At the r²SCAN level, tetragonal B2Nb2W [P4/mbm] shows a mean interband ε″ (800–2500 nm) of 43.

According to r²SCAN, HfMnAu4 [P4/mmm] has a mean interband ε″ (800–2500 nm) of 24.

According to r²SCAN, orthorhombic B4DyOs [Pbam] has a mean interband ε″ (800–2500 nm) of 20.

According to r²SCAN, orthorhombic Al2CuHf [Cmcm] has a mean interband ε″ (800–2500 nm) of 36.

At the r²SCAN level, tetragonal AlCuSc2 [P4/mmm] shows a mean interband ε″ (800–2500 nm) of 22.

According to r²SCAN, orthorhombic AuNbPd2 [Pmmn] has a mean interband ε″ (800–2500 nm) of 25.

According to r²SCAN, monoclinic Ag8Au2Ga [C2/m] has a mean interband ε″ (800–2500 nm) of 37.

At the r²SCAN level, tetragonal AlAu12Zn3 [P4/mmm] shows a mean interband ε″ (800–2500 nm) of 17.

According to r²SCAN, rhombohedral CuNi3Si6 [R-3m] has a mean interband ε″ (800–2500 nm) of 17.

At the r²SCAN level, monoclinic Ge2Pd4Sr3 [C2/m] shows a mean interband ε″ (800–2500 nm) of 24.

According to r²SCAN, hexagonal Ge4HfRh6 [P-6m2] has a mean interband ε″ (800–2500 nm) of 35.

According to r²SCAN, orthorhombic CuNbNi [Imm2] has a mean interband ε″ (800–2500 nm) of 32.